First-principles data

Calculations on Fr2RbHg2F7 in I4/mmm, #139 with r²SCAN yield a formation energy of -2.28 eV per atom.
Calculations on Yb2Pt in Pnma with r²SCAN yield a formation energy of -0.99 eV per atom.